| compound | symmetry | case | theory | remark | result |
|---|---|---|---|---|---|
| Si(100)-(2×1), with one H on each dimer atom | - | reaction MoOF4 → MoOF3* + F* (opening one of the surface's Si-Si bonds), 1.18 nm² cell, gas at 10 Pa | transition-state theory on r2SCAN+rVV10 | this method missed its lab check on sticking probabilities; a lower path may exist; a spin crossing wasn't calculated; a structure isn't fully relaxed; an electron probably moves on adsorption; with estimated vibrations | log10 of the prefactor of the reaction from the adsorbed state in s⁻¹ (250 °C) 12.6; log10 of the rate constant of the reaction from the adsorbed state in s⁻¹ (250 °C) 1.5 |
| W-doped SnO2 (P42/mnm, 6.25% of Sn sites substituted, 1.7×10²¹ cm⁻³) | - | without spin-orbit coupling, periodic arrangement of neutral dopant atoms, undoped bulk r2SCAN cell dimensions | r2SCAN | the same calculation in HSE06 missed its lab check; dopant states pin the Fermi level, so the carrier count is an estimate | calculated change in the band gap on doping (between the host-like band edges) 0.207 eV |
| amorphous indium zinc oxide with an atomic In:Zn ratio of 1:3 | - | Zn atom (bonded to 4 O at 1.93 to 2.04 Å), quenched structure 1, no defects | r2SCAN with semicore states | such values missed their lab check; a learned potential made the glass | quadrupole coupling C_Q of ⁶⁷Zn 23.7 MHz |
| β-trisilicon tetranitride | P63/m, #176 | pair made of germanium replacing silicon and interstitial hydrogen, charge -1, Cs symmetry, local vibrational mode: the 2nd highest of 2, a bend or wag of H across its bond to N | r2SCAN | may lie within the host's longitudinal optical band | harmonic wavenumber 1174 cm-1; harmonic wavenumber (¹⁵N in place of ¹⁴N at an N 1.01 Å from the defect's H) 1159 cm-1 |
| zinc- and hafnium-codoped wurtzite AlN, with 16.7% and 16.7% of cation sites occupied, respectively | - | (0001) film, 0% biaxial strain, one Al32Zn8Hf8N48 SQS | LDA | the same calculation in r2SCAN+rVV10 missed its lab check | optical permittivity perpendicular to c 5.47; optical permittivity along c 5.74 |
| SiHI2(ads) → SiHI(ads) + I(ads) on Si-terminated tetragonal WSi2(112) | - | - | optB88-vdW//rev-vdW-DF2 | the same calculation in rev-vdW-DF2 missed its lab check; the path may rise further; only an estimate, as no saddle converged | activation barrier from the adsorbed reactant 0.47 eV |
| amorphous Ga-Zn oxide (Ga:Zn = 1:2) | - | O atom (bonded to 2 Ga and 1 Zn; 3.27 Å from the defect) at an O vacancy (charge 0; the missing O was bonded to 1 Ga and 2 Zn; nearest metals Zn at 1.4 Å, Ga at 1.5 Å, Zn at 2.2 Å, Ga at 3.2 Å and Ga at 3.5 Å) | r2SCAN | such values missed their lab check; a learned potential made the glass; the sign means little, as η is near 1 | quadrupole coupling C_Q of ¹⁷O 4.89 MHz; field-gradient asymmetry η 0.93 |
| Ru(0001) with 4.0 Cl per nm² on its terrace | - | etch step *RuCl3 + *Cl → RuCl4(g) (the Ru is an adatom, and takes Cl from the terrace), 1.01 nm² cell | r2SCAN+rVV10 | not checked against measurements; a lower path may exist; a structure isn't fully relaxed; the open-shell product is less sure; the saddle may be that of another motion | overall barrier (largest rise from any state to a later one, desorption included) 6.40 eV |
| Rh2Si | Pnma, #62 | - | rev-vdW-DF2 | not checked against measurements | harmonic free energy of formation at 200 °C -0.699 eV/atom; harmonic free energy of formation at 300 °C -0.700 eV/atom; harmonic free energy of formation at 400 °C -0.702 eV/atom |
| rutile TiO2 supercell (8 formula units) containing 1 oxygen vacancy and 2 Al substituting for Ti | - | lowest arrangement found, (110) film strained 50% of the way to the lattice of IrO2, space group Cm, the ideal rutile cell's axes a ≤ b, single domain at 0 K and fixed strain | PBEsol | the same calculation in r2SCAN+rVV10 missed its lab check; the cell is polar, so this may be a frozen ferroelectric's response; undoped rutile TiO2 comes out much too soft | permittivity between fields of ±1 MV/cm (normal to the film) 31.3; polarization induced by 1 MV/cm (normal to the film, in the stiffer sense) 2.57 μC/cm²; energy density stored at 1 MV/cm (normal to the film, in the stiffer sense) 1.27 J/cm³ |
| surface decomposition of NbF3* to NbF2* + F* on the Si termination of NbSi2(10-12) | - | - | r2SCAN+rVV10//rev-vdW-DF2 | the same calculation in rev-vdW-DF2 missed its lab check; the surface itself rearranges; no saddle, as the path falls straight to the products | energy of the proposed path's top above the adsorbed reactant 0.22 eV |
| gas-phase electron-impact dissociative ionization e + CF2I2 → CFI2⁺ + F + 2e | - | - | ωB97M-V//ωB97X-D3(BJ) | - | thermochemical threshold energy at 0 K 12.43 eV |
| Si0.5Ge0.5(100) (2×1) reconstruction with one Cl on each atom of the dimers | - | etch step (*Si)SiCl3 + *Ge-Cl → *Si-*Ge + SiCl4(g), where the two that stay were already bonded before the step (SiCl4 leaving, with a neighbour's Cl; once the site has reacted with 2 HCl), in-plane supercell area: 1.22 nm2 | RPBE//r2SCAN+rVV10 | not checked against measurements; includes the strain of a crowded layer; one random arrangement of the alloy | reaction energy (to the adsorbed products, before desorption) -0.84 eV |
| isolated slab with 8 metal-atom layers built from bulk P21/c HfO2 in the (-101) orientation | - | bare slab, in-plane cell relaxed, areas from the unrelaxed cell | one-shot HSE06 on r2SCAN+rVV10 orbitals and geometries | not checked against measurements; the k-mesh can miss a band edge | ionisation energy (mean of both faces) 7.90 eV; electron affinity (mean of both faces) 2.04 eV; calculated band gap (counting any surface states) 5.86 eV |
| gas-phase reaction Al(CH2CHCH2)Cl2 → Al(CH2CHCH)Cl + HCl | - | - | ωB97M(2)//PBE0-D3(BJ) | the same calculation in ωB97M-V missed its lab check on main-group barriers; the saddle lies below the separated products | activation enthalpy at 298 K (one step) 224.0 kJ/mol |
| gaseous Nb(OH) | - | name: hydroxoniobium | binary-encounter-Bethe (BEB) theory on Hartree-Fock orbitals with an ωB97M-V threshold | not checked against measurements; Hartree-Fock's electronic state may differ from DFT's | electron-impact ionization rate coefficient (Maxwellian electrons, kT = 2 eV) 1.3e-15 m³/s; electron-impact ionization rate coefficient (Maxwellian electrons, kT = 3 eV) 5.7e-15 m³/s; electron-impact ionization rate coefficient (Maxwellian electrons, kT = 5 eV) 2.3e-14 m³/s; electron-impact ionization rate coefficient (Maxwellian electrons, kT = 10 eV) 7.8e-14 m³/s |
| gas-phase ion-pair formation e⁻ + Sr(allyl)2 → Sr(allyl)⁺ + allyl⁻ + e⁻ | - | - | ωB97M-V//ωB97X-D3(BJ) | not checked against measurements | thermochemical threshold energy at 0 K 6.88 eV |
| surface decomposition of CH2CNH* to CH2CN* + H* on the Si termination of CoSi2(111) | - | - | rev-vdW-DF2 | - | N-H distance in the transition state (breaking bond) 1.52 Å; magnitude of the transition state's imaginary frequency (rigid slab) 1292 cm-1; net Bader charge on the adsorbate in the transition state -2.01 e; zero-point correction to the forward barrier -0.18 eV |
| gas-phase reaction e + Ru(CO)(NH3) → CO⁺ + Ru(NH3) + 2e | - | - | ωB97M-V//ωB97X-D3(BJ) | not checked against measurements; a ground state's spin is unsure | thermochemical threshold energy at 0 K 16.88 eV |
| isolated neutral I–Hg diatomic system | - | lowest state found, impact parameter b = 0, vs. E_cm | scalar-relativistic MP2 | not checked against measurements | distance of closest approach (at 1 eV) 2.236 Å; distance of closest approach (at 3 eV) 2.075 Å; distance of closest approach (at 10 eV) 1.837 Å; distance of closest approach (at 30 eV) 1.584 Å; distance of closest approach (at 100 eV) 1.296 Å; distance of closest approach (at 300 eV) 1.045 Å |
| a-In–Ga–Zn–O with cation ratio In:Ga:Zn = 1:3:6 | - | O atom (neighbours Ga at 1.84 Å (which has 4 O), Ga at 1.90 Å (4 O), Zn at 2.12 Å (4 O)), quenched structure 2, no defects, broadening of 1 eV, energy axis shifted so the ZnO peak matches experiment | LAK with a full core hole on r2SCAN geometries | not checked against measurements; a learned potential made the glass | peak cross-section of the O K-edge absorption (the only peak) 1.26 Mb |
| zinc-blende-type GaN alloyed with Yb at a cation fraction of 16.7% | - | stress-free, Ga40Yb8N48 SQS supercell, one configuration | r2SCAN | not checked against measurements | lattice constant a 4.607 Å |
| rock-salt-structured MgO with Mg-site Be substitution (2 in 16 f.u.) | - | disorder represented by one quasirandom cell (P1), (001) film with both in-plane strains at -2% | DD-PBE0 on r2SCAN+rVV10 geometries | not checked against measurements | calculated band gap 8.14 eV |
| isolated neutral Ti–Ti diatomic system | - | lowest-lying state found, measured from the free-atom dissociation limit | scalar-relativistic LDA | not checked against measurements | interaction energy (0.5 Å apart) 932.7 eV; interaction energy (0.6 Å apart) 528.7 eV; interaction energy (0.7 Å apart) 285.5 eV; interaction energy (0.8 Å apart) 162.0 eV; interaction energy (0.9 Å apart) 99.93 eV; interaction energy (1 Å apart) 59.47 eV |